Simulation summary

When an O atom (bonded to Mo, and to Ta of the surface; one of 2 alike) of intact adsorbed MoO2Cl2 on clean cubic TaN(100) in a distorted geometry (0.65 nm⁻² coverage) is calculated with r2SCAN+rVV10 (remark: the thin slab distorts; the surface is metastable, as it has a lower form), the bond length O-Mo is 1.95 Å, the bond length O-Ta (to the surface) is 1.90 Å and the height above the adsorbate-free surface's top heavy atom is 1.6 Å.
We ran r2SCAN+rVV10 on an O atom (in ClMoO2; bonded to Mo) of reacted MoO2Cl2 (split into ClMoO2 (on Ge and Si) and Cl (on Si)) on Si<sub>0.5</sub>Ge<sub>0.5</sub>(100)-p(2×2) (clean, asymmetric-dimer model) (0.82 nm⁻² coverage) (remark: one random arrangement of the alloy; other products may be lower) and found that its bond length O-Mo is 1.67 Å and its height above the adsorbate-free surface's top heavy atom is 1.9 Å.
We ran r2SCAN+rVV10 on an O atom (bonded to Mo, and to 2 Mo of the surface) of intact adsorbed MoO2Cl2 on Mo(110), with half a layer of O in threefold hollows (2×1) (coverage 0.89 per nm²) (remark: partly dissociated, with a bond stretched by over 18%) and found that its bond length O-Mo is 1.79 Å, its shortest bond length O-Mo (to the surface) is 2.17 Å, its longest bond length O-Mo (to the surface) is 2.49 Å and its height above the adsorbate-free surface's top heavy atom is 0.8 Å.
When an O atom (bonded to Mo) of intact adsorbed MoO2Cl2 on bare Ir(111) (coverage 0.98 per nm²) is calculated with r2SCAN+rVV10 (remark: partly dissociated, with a bond stretched by over 18%; at best metastable, as a reacted form is lower), the bond length O-Mo is 1.68 Å and the height above the adsorbate-free surface's top heavy atom is 3.5 Å.
We ran r2SCAN+rVV10 on an O atom (bonded to Mo) of intact adsorbed MoO2Cl2 on bare monoclinic HfO2(001) (coverage 0.95 per nm²) (remark: the surface is metastable, as it has a lower form; partly dissociated, with a bond stretched by over 18%; at best metastable, as a reacted form is lower; a bond of the surface opens) and found that its bond length O-Mo is 1.67 Å and its height above the adsorbate-free surface's top heavy atom is 2.6 Å.
We ran r2SCAN+rVV10 on an O atom (bonded to Mo, and to Ti of the surface; one of 2 alike) of intact adsorbed MoO2Cl2 on bare TiN(100) (coverage 0.86 per nm²) and found that its bond length O-Mo is 1.86 Å, its bond length O-Ti (to the surface) is 1.92 Å and its height above the adsorbate-free surface's top heavy atom is 2.0 Å.
We ran r2SCAN+rVV10 on an O atom (bonded to Mo, and to 3 Co of the surface) of intact adsorbed MoO2Cl2 on bare Co(0001) (coverage 1.19 per nm²) (remark: partly dissociated, with a bond stretched by over 18%; at best metastable, as a reacted form is lower) and found that its bond length O-Mo is 1.91 Å, its shortest bond length O-Co (to the surface) is 1.97 Å, its longest bond length O-Co (to the surface) is 2.10 Å and its height above the adsorbate-free surface's top heavy atom is 1.5 Å.
When an O atom (in ClMoO2; bonded to Mo; accepting an H bond from O; one of 2 alike) of the adsorbed product of the step O-H* + MoO2Cl2 → O-MoO2Cl* + HCl on a-InGaZnO<sub>4</sub> functionalized with OH at 6.9 groups/nm² (0.86 nm⁻² coverage) is calculated with r2SCAN+rVV10 (remark: one small patch, and a learned potential made the glass; the surface is metastable, as it has a lower form; the product may have lower forms), the bond length O-Mo is 1.71 Å, the hydrogen-bond length from H to its acceptor (accepted from O) is 1.78 Å and the height above the adsorbate-free surface's top heavy atom is 0.5 Å.